Computed values

IrCo5Ag2 (Amm2), +0.5% uniaxial strain along [001] | r²SCAN | total magnetic moment per atom: 1.35 Bohr magnetons per atom
Cd3Dy (I4/mmm, no. 139) | v2-sregTM | total magnetic moment per atom: 0.00 Bohr magnetons per atom